DFT results

With r²SCAN+rVV10, we obtain for Cs₂GeSe₃ [C2/m, No. 12] a magnetic moment of 0.00 μ_B/atom. Calculations on intermetallic ZrRhIr₂Au₂ [C2/m, No. 12] with r²SCAN yield a magnetic moment of 0.00 μ_B/atom. With r²SCAN0, we obtain for CdMg₇O₃₂S₇Te [P1, No. 1] a magnetic moment of 0.00 μ_B/atom. With r²SCAN, we obtain for CsNaCa2Re2O10 [P21/m] a magnetic moment of 0.00 μ_B/atom. With r²SCAN, we obtain for C₆Sb₂Ti₉ [C2/m, No. 12] (remark: the magnetic order is undecided) a magnetic moment of 0.03 μ_B/atom. With r²SCAN+rVV10, we obtain for AsCTh₂ [Fd3̄m, No. 227] a magnetic moment of 0.00 μ_B/atom. Calculations on SbO₂(OH)·H₂O [Pc, No. 7] with r²SCAN+rVV10 yield a magnetic moment of 0.00 μ_B/atom. With r²SCAN, we obtain for intermetallic Ac₂Au [Pnma, No. 62] a magnetic moment of 0.00 μ_B/atom. Calculations on CuAl₃O₆ (copper aluminum oxide) [Pna2₁, No. 33] with r²SCAN yield a magnetic moment of 0.00 μ_B/atom. With r²SCAN, we obtain for ErRh₃Si₂ (erbium rhodium silicide) [P6₃/mmc, No. 194] (remark: 4f moments left out) a magnetic moment of 0.00 μ_B/atom. With r²SCAN+rVV10, we obtain for actinium iodide [Cmcm, No. 63] a magnetic moment of 0.00 μ_B/atom. Calculations on MgZn₂Cl₆ (magnesium zinc chloride) [I2₁2₁2₁, No. 24] with r²SCAN+rVV10 yield a magnetic moment of 0.00 μ_B/atom. With HSE, we obtain for RhVO4 [I41md] a magnetic moment of 0.00 μ_B/atom. Calculations on Ti₃ReO (titanium rhenium oxide) [Cmcm, No. 63] with r²SCAN yield a magnetic moment of 0.00 μ_B/atom. Calculations on cubic zinc peroxide with GGA-PBEsol yield a magnetic moment of 0.00 μ_B/atom. With r²SCAN, we obtain for Ti2BO [I41/amd] (remark: the magnetic order is undecided) a magnetic moment of 0.00 μ_B/atom. With r²SCAN, we obtain for RbScZr2O2N2 [R3m] a magnetic moment of 0.00 μ_B/atom. Calculations on ZnMo2O4 [C2/c] with r²SCAN+U yield a magnetic moment of 0.00 μ_B/atom. Calculations on Ba₂CuUO₆ (barium copper uranium oxide) [I4/m, No. 87] with r²SCAN yield a magnetic moment of 0.00 μ_B/atom. Calculations on Ca₇Cl₄Cu₆NaO₁₂ [Amm2, No. 38] with r²SCAN+rVV10 yield a magnetic moment of 0.00 μ_B/atom. With r²SCAN+rVV10, we obtain for GeLi₁₀Se₁₂Si₄Te₄Zn [C2, No. 5] a magnetic moment of 0.00 μ_B/atom. With r²SCAN+rVV10, we obtain for In3AsSe3 [Cm] a magnetic moment of 0.00 μ_B/atom. With r²SCAN+U+rVV10, we obtain for CoHPO3·H2O [P1] a magnetic moment of 0.00 μ_B/atom. With HSE, we obtain for Ge₃O₉SiSr [P3, No. 143] a magnetic moment of 0.00 μ_B/atom.